Task: estimate the rev-vdW-DF2 result for O2 adsorbed on Ru(0001), with a quarter layer of O in hcp hollows (2×2) (coverage 0.99 per nm², reacted: split into 2 × O (on Ru), 1 O-O bond opened) (remark: not checked against measurements; other products may be lower).
Answer: reactive chemisorption energy, gas-phase reference (negative = exothermic) -4.81 eV

Q: What does r2SCAN+rVV10 give for adsorbed ClF3 on an isolated S-deficient MoS2 monolayer, one out of every 16 upper-face S atoms being absent (coverage 0.72 per nm², reacted: split into F2Cl (unbound) and F (on Mo), 1 Cl-F bond opened) (remark: not checked against measurements; other products may be lower)?
A: The reactive chemisorption energy, gas-phase reference (negative = exothermic) is -4.12 eV.

Task: estimate the rev-vdW-DF2//r2SCAN+rVV10 result for acetone adsorbed on amorphous SiO2 with 4.1 OH per nm² (coverage 0.69 per nm², reacted: its O on 1 Si, 1 of its C on 1 O, inserted into a surface bond, and in the surface 1 Si-O bond opened) (remark: the same calculation in r2SCAN+rVV10 missed its lab check; one small patch, and a learned potential made the glass; the surface is metastable, as it has a lower form; other products may be lower).
Answer: reactive chemisorption energy, gas-phase reference (negative = exothermic) -1.12 eV

Task: estimate the rev-vdW-DF2//r2SCAN+rVV10 result for Si(100)-(2×1) with one OH and one H on each dimer (OH all on the same side of the row) and adsorbed SOCl2 (coverage 0.85 per nm², reacted: split into SCl2 (unbound) and O (on Si), 1 S-O bond opened) (remark: not checked against measurements; other products may be lower).
Answer: reactive chemisorption energy, gas-phase reference (negative = exothermic) -2.53 eV

Task: estimate the RPBE result for Cl2 adsorbate on the clean (110) surface of tungsten (coverage 0.88 per nm², reacted: split into 2 × Cl (on W), 1 Cl-Cl bond opened) (remark: the same calculation in r2SCAN+rVV10 missed its lab check).
Answer: reactive chemisorption energy, gas-phase reference (negative = exothermic) -4.83 eV

Q: What does RPBE-D3//r2SCAN+rVV10 give for CF2 adsorbed on an amorphous Al2O3 surface carrying 7.2 F per nm² (coverage 0.90 per nm², reacted: split into CF (on Al and O) and F (on Al), 1 C-F bond opened) (remark: not checked against measurements; one small patch, and a learned potential made the glass; the surface is metastable, as it has a lower form; other products may be lower)?
A: The reactive chemisorption energy, gas-phase reference (negative = exothermic) is -2.97 eV.

Task: estimate the r2SCAN+rVV10 result for H2S on the clean rutile GeO2(110) surface (coverage 0.93 per nm², reacted: split into SH (on Ge) and H (on O), 1 S-H bond opened) (remark: not checked against measurements; depends on the slab's thickness).
Answer: reactive chemisorption energy, gas-phase reference (negative = exothermic) -1.58 eV

Task: estimate the vdW-DF2 result for HI adsorbate on the clean (111) surface of copper (coverage 1.14 per nm², reacted: split into I (on Cu) and H (on Cu), 1 I-H bond opened) (remark: the same calculation in r2SCAN+rVV10 missed its lab check; other products may be lower).
Answer: reactive chemisorption energy, gas-phase reference (negative = exothermic) -1.34 eV

Q: What does RPBE-D3//r2SCAN+rVV10 give for GaEt3 adsorbed on fluorinated bixbyite In2O3(111), with 10.1 F per nm² (coverage 0.56 per nm², reacted: split into GaC4H10 (on F) and C2H5 (on O), 1 Ga-C bond opened) (remark: not checked against measurements; electrons probably enter the slab's conduction band, so it's sensitive to the cell and method; one of several forms of this termination; other products may be lower)?
A: The reactive chemisorption energy, gas-phase reference (negative = exothermic) is -2.30 eV.

Task: estimate the HSE06-D3//r2SCAN+rVV10 result for ClF3 adsorbed on bare amorphous InGaZnO4 (coverage 0.86 per nm², reacted: split into F2Cl (on In and O) and F (on Zn), 1 Cl-F bond opened) (remark: not checked against measurements; one small patch, and a learned potential made the glass; other products may be lower).
Answer: reactive chemisorption energy, gas-phase reference (negative = exothermic) -2.70 eV

Q: What does HSE06-D3//r2SCAN+rVV10 give for Sn(NMe2)4 adsorbed on bare AlN(10-10) (coverage 0.59 per nm², reacted: split into SnC4H12N2 (on Al and N), C2H6N (on Al and N) and C2H6N (on Al), 2 Sn-N and 1 C-H bonds opened and 1 N-H bond formed) (remark: not checked against measurements; other products may be lower)?
A: The reactive chemisorption energy, gas-phase reference (negative = exothermic) is -6.93 eV.

Task: estimate the rev-vdW-DF2//r2SCAN+rVV10 result for atomic O adsorbed on β-Si3N4(0001) with 6.0 Si-H and 6.0 NH per nm² (coverage 0.67 per nm², reacted: OH (with H from the surface, on Si)) (remark: not checked against measurements; other products may be lower).
Answer: reactive chemisorption energy, gas-phase reference (negative = exothermic) -6.63 eV